Computed values

DFT (PBE) gives schiavinatoite (BNbO4) (shear strain of +3% between the [110] and [001] directions) a hole mass (harmonic mean over directions) of 1.901 m_e, an energy relative to the unstrained cell of 3.693 meV/atom and a shear stress of 4.342 GPa.

DFT (PBEsol) gives Ca2ZnMoO6 (I4/m) a mean electron effective mass of 2.02 electron masses.

DFT-LDA gives Na2MnSnTe4 (Cm) (+5.4% shear strain between [010] and [100]) a calculated band gap of 0.0 eV.

rev-vdW-DF2 predicts that MoSeTe (P-3m1, no. 164) has a calculated smallest direct gap of 1.228 eV.

r2SCAN meta-GGA predicts that Ga3Al2N2As3 (R3m, no. 160) (remark: doubtful: it includes the strain energy of another functional's geometry) has a formation energy of -0.4 eV per atom.

PET-OMAD-S (machine-learned potential) gives Ga2TeS (P4/mmm, no. 123) (remark: without LO-TO splitting) a highest zone-center phonon frequency of 197 cm⁻¹.

MACE-MPA-0 (machine-learned potential) gives InNaO (P4/mmm) a volume of 17 Å³ per atom.

PBEsol0 gives InB3P4 (P-43m) (+2.4% uniaxial strain along [111]) a calculated smallest direct gap of 1.211 eV.

DFT (PBEsol) predicts that GaBNP (P3m1, no. 156) has a shear modulus (Hill average) of 120.0 GPa, a Young's modulus (Hill average) of 290.4 GPa, an elastic constant C11 of 353.6 GPa, an elastic constant C12 of 79.33 GPa and an elastic constant C13 of 49.57 GPa.

DFT (PBE) predicts that B2 CoFe (Pm-3m, no. 221) has an elastic constant C12 of 153.0 GPa, an elastic constant C44 of 131.9 GPa, a largest spin moment on one atom of 2.811 μB, a Poisson's ratio (Hill average) of 0.289, a longitudinal speed of sound in a polycrystal of 6.169 km/s and a transverse speed of sound in a polycrystal of 3.361 km/s. In the lab, CoFe (Pm-3m) shows an ordered moment of 2.9 μB (for Fe, ordered alloy, neutron diffraction and magnetometer).

r2SCAN meta-GGA predicts that Mn2NiO3 (P-3m1) has a density of states within about 0.2 eV of the Fermi level of 1.129 states/eV per atom, a spin polarisation near the Fermi level of -32.97 % and a largest spin moment on one atom of 4.024 μB.

DFT (PBEsol) predicts that Pb2Si2CGe3 (Cmm2, no. 35) (at the lattice parameters of Sn2Si2CGe3) has a density of states within about 0.4 eV of the Fermi level of 0.080 states/eV per atom.

r2SCAN meta-GGA predicts that CuRh2Se4 (Fd-3m, no. 227) ((001) in-plane biaxial strain of +1.6%) has a density of states within about 0.4 eV of the Fermi level of 0.459 states/eV per atom, an energy relative to the unstrained cell of 4.258 meV/atom and a mean in-plane stress, positive in tension of 2.172 GPa.

DFT (PBE) gives hcp scandium (remark: doubtful) a density of states within about 0.2 eV of the Fermi level of 2.012 states/eV per atom and a mean Fermi velocity of 2.271 10⁵ m/s.

MACE-MPA-0 (machine-learned potential) predicts that Mn2TeSe (P3m1, no. 156) (remark: without LO-TO splitting) has a highest zone-center phonon frequency of 212 cm⁻¹.

PET-OMat-S (machine-learned potential) gives ScPtCu4 (F-43m, no. 216) a shear modulus (Hill average) of 49.55 GPa, a Young's modulus (Hill average) of 133.0 GPa, an elastic constant C11 of 206.4 GPa, an elastic constant C12 of 107.7 GPa and an elastic constant C44 of 49.67 GPa.

DFT (PBEsol) predicts that La3Ti2N3O4 (I-4m2, no. 119) (uniaxially strained by -1.5% along [001]) has a volume of 13 Å³ per atom.

r²SCAN+rVV10 predicts that PbSnO3 (Pm-3m) (on the lattice of PbTiO3) has a hole mass (harmonic mean over directions) of 0.647 m_e.

SCAN predicts that SnSb7 (R3m, no. 160) (uniaxially strained by +1% along [11-20]) has a density of states within about 0.2 eV of the Fermi level of 0.361 states/eV per atom, an energy relative to the unstrained cell of 0.476 meV/atom and a uniaxial stress, positive in tension of 0.502 GPa.

DFT (PBE) gives ZrSn3O8 (P2, no. 3) a volume of 12 Å³ per atom.

WC gives Ba2ZnS3 (Pnma) (-1.5% biaxial strain in the (001) plane, other dimensions held) a hole mass (harmonic mean over directions) of 0.660 m_e, an energy relative to the unstrained cell of 4.453 meV/atom and a mean in-plane stress, positive in tension of -1.935 GPa.

DFT (PBE) predicts that V6SnGe (Pm-3, no. 200) ((001) in-plane biaxial strain of -1.5%) has a calculated band gap of 0.0 eV.

PBE+U predicts that Cs2K4Ni2O5 (P42/mnm, no. 136) has a net magnetic moment of 0.0 μB per atom.

DFT-LDA predicts that ZrMoRu2N2 (P4mm, no. 99) (under an applied pressure of 2 GPa) has a volume of 12 Å³ per atom.